Calculated properties

Crystal & Symmetry & System & Functional & Remark & Result \\
\hline
monoclinic ordered Ba0.5Sr0.25Ca0.25O & No. 10 & +3.6% shear deformation between [100] and [010] & DFT-PBEsol & - & elastic strain energy 3.127 meV atom⁻¹; shear stress component 1.562 GPa \\
pseudocubic Si3P4 & P-43m & -1.5% biaxial strain in the (110) plane & vdW-DF & - & elastic strain energy 4.773 meV atom⁻¹; average in-plane stress (σ_xx + σ_yy)/2 (tensile > 0) -2.560 GPa \\
In4BAs2PSb2 & Cm & -2.4% biaxial strain in the (001) plane & r2SCAN+D3(BJ)-ATM & - & elastic strain energy 10.89 meV atom⁻¹; average in-plane stress (σ_xx + σ_yy)/2 (tensile > 0) -2.802 GPa \\
Ga2AlN3 & P3m1 & +3% uniaxial strain along [0001] & DFT-PBEsol & - & elastic strain energy 11.34 meV atom⁻¹; uniaxial stress (tension positive) 11.03 GPa \\
BeZnSeTe & R3m & +1.5% uniaxial strain along [1-100] & DFT-r2SCAN & - & elastic strain energy 1.458 meV atom⁻¹; uniaxial stress (tension positive) 1.411 GPa \\
YZrF6 & Fm-3m & +0.5% uniaxial strain along [110] & PET-OMAD-S (machine-learned potential) & - & elastic strain energy 0.048 meV atom⁻¹; uniaxial stress (tension positive) 0.126 GPa \\
orthorhombic Pb3Si3Sn2 & No. 35 & (001) in-plane biaxial strain of +0.5% & PET-MAD-S 1.6 (machine-learned potential) & - & elastic strain energy 0.289 meV atom⁻¹; average in-plane stress (σ_xx + σ_yy)/2 (tensile > 0) 0.299 GPa \\
trigonal Mg5S2Te4Zn & No. 156 & (0001) in-plane biaxial strain of +2.4% & DFT-r2SCAN & - & elastic strain energy 8.353 meV atom⁻¹; average in-plane stress (σ_xx + σ_yy)/2 (tensile > 0) 1.866 GPa \\
monoclinic AlAs4GaIn4P2 & No. 8 & (001) in-plane biaxial strain of +1.5% & DFT-r2SCAN & - & elastic strain energy 5.023 meV atom⁻¹; average in-plane stress (σ_xx + σ_yy)/2 (tensile > 0) 2.043 GPa \\
LiNbO3-type MgTiO3 & R3c & -1% biaxial strain in the (10-10) plane & rigid-ion Morse (force field) & - & elastic strain energy 2.386 meV atom⁻¹; average in-plane stress (σ_xx + σ_yy)/2 (tensile > 0) -3.769 GPa \\
monoclinic InKS & No. 11 & (001) in-plane biaxial strain of +2% & PET-OMat-S (machine-learned potential) & - & elastic strain energy 1.623 meV atom⁻¹; average in-plane stress (σ_xx + σ_yy)/2 (tensile > 0) 0.376 GPa \\
SrLi2GeS2Se2 & C2 & -2% biaxial strain in the (001) plane & MS0 & - & elastic strain energy 5.456 meV atom⁻¹; average in-plane stress (σ_xx + σ_yy)/2 (tensile > 0) -1.690 GPa \\
monoclinic ordered Al2Se1.5S1.5 & No. 8 & ε = +1% along [001], all other strain components zero & rVV10 & - & elastic strain energy 0.770 meV atom⁻¹; uniaxial stress (tension positive) 1.113 GPa \\
monoclinic KLaRbTe4Y & No. 10 & (001) in-plane biaxial strain of +0.8% & SOGGA & - & elastic strain energy 0.725 meV atom⁻¹; average in-plane stress (σ_xx + σ_yy)/2 (tensile > 0) 0.411 GPa \\
rhombohedral BTO & No. 160 & (11-20) in-plane biaxial strain of +0.8% & rigid-ion Morse (force field) & doubtful & elastic strain energy 1.735 meV atom⁻¹; average in-plane stress (σ_xx + σ_yy)/2 (tensile > 0) 2.686 GPa \\
orthorhombic GaLiSSe & No. 24 & (010) in-plane biaxial strain of -1% & SevenNet-0 (machine-learned potential) & - & elastic strain energy 0.741 meV atom⁻¹; average in-plane stress (σ_xx + σ_yy)/2 (tensile > 0) -0.539 GPa \\
M-type yttrium tantalate & - & [100] axis strained uniaxially by +2% & DFT-r2SCAN & - & elastic strain energy 2.674 meV atom⁻¹; uniaxial stress (tension positive) 3.307 GPa \\
rhombohedral ordered In0.8Al0.2As0.8Sb0.2 & No. 160 & +1.5% shear deformation between [1-100] and [11-20] & DFT (LDA) & - & elastic strain energy 0.601 meV atom⁻¹; shear stress component 0.472 GPa \\
cubic Ag3HfNaS4 & No. 215 & +1.12% shear deformation between [001] and [110] & DFT-PBEsol & - & elastic strain energy 0.094 meV atom⁻¹; shear stress component 0.112 GPa \\
LT-GePtTi & - & [001] axis strained uniaxially by +2% & WC & - & elastic strain energy 2.347 meV atom⁻¹; uniaxial stress (tension positive) 2.133 GPa \\
Cd3In2GaP3Se3 & Cm & -0.8% biaxial strain in the (010) plane & DFT-r2SCAN & - & elastic strain energy 1.203 meV atom⁻¹; average in-plane stress (σ_xx + σ_yy)/2 (tensile > 0) -0.931 GPa \\
AlBNAs & R3m & -3% biaxial strain in the (11-20) plane, other dimensions held & MS2 & - & elastic strain energy 31.03 meV atom⁻¹; average in-plane stress (σ_xx + σ_yy)/2 (tensile > 0) -14.16 GPa \\
Al6As5Sb & P3m1 & +1.5% biaxial strain in the (0001) plane & DFT-r2SCAN & - & elastic strain energy 5.240 meV atom⁻¹; average in-plane stress (σ_xx + σ_yy)/2 (tensile > 0) 2.297 GPa \\
rhombohedral Pb3S4SeSn2 & No. 160 & (0001) in-plane biaxial strain of +0.8% & DFT-PBEsol & - & elastic strain energy 0.809 meV atom⁻¹; average in-plane stress (σ_xx + σ_yy)/2 (tensile > 0) 0.637 GPa \\